Computed values

Compound; Space group; Case; Theory; Result
MgBr2; I-42d; -; GGA-PBEsol; "lowest optical phonon frequency at Γ (imaginary shown as negative) 37.77 cm^-1; average high-frequency dielectric constant 2.863; direction-averaged n(0) 1.692; Δn (ne − no) 0.014"
CdZnSi2SbP3; P1; at p = 6 GPa; MACE-MPA-0 (machine-learned potential); lowest optical phonon frequency at Γ (imaginary shown as negative) 51.00 cm^-1